Computed values

According to r2SCAN meta-GGA, BiHfO₆Ta (Pna2₁, No. 33) has a magnetic moment per atom of 0.00 μB per atom.
According to r2SCAN+rVV10, Hf₂SeSi₃ (Cmcm, No. 63) has a Wulff-averaged surface energy of 0.88 J m-2, a Wulff area fraction of the main facet family of 64 %, a flatness of the Wulff polyhedron of 3.67, a crystal elongation from the Wulff construction of 1.09, a particle sphericity from the Wulff construction of 0.70 and a formation energy E_f of 5 nm NPs of -0.696 eV/atom.
According to r2SCAN+rVV10, a V(Al)⁰ center in AlInSb₂ (P-4m2, No. 115) (aluminum chemical potential at its upper limit) has a formation energy E_f of 2.75 eV.
According to learned potential, on a structure that it relaxed and DFT didn't, the AsBiSc₂(001) surface (P4/nmm, No. 129) (slab: large) has an O adsorption energy from a machine-learned potential (geometry optimized with that potential, not DFT) of -0.04 eV.